First-principles data

r²SCAN run on niobium molybdenum nitride Nb7MoN8 in Pmm2, neutral niobium monovacancy (V(Nb)) (site 5 of 5), periodic cell with 32 atoms finished: average outward breathing displacement of the defect's nearest neighbours = 0.044 angstrom, maximum displacement of a host atom from its unrelaxed position = 0.073 angstrom
r²SCAN run on NiAs-type aluminium arsenide, neutral arsenic monovacancy (V(As)), periodic cell with 72 atoms finished: average outward breathing displacement of the defect's nearest neighbours = 0.242 angstrom, maximum displacement of a host atom from its unrelaxed position = 0.243 angstrom